Calculated properties

PBEsol run on In2AlNAs2 (space group Imm2), neutral H interstitial, 30-atom cell, from the pure elements finished: formation energy E_f = -0.18 eV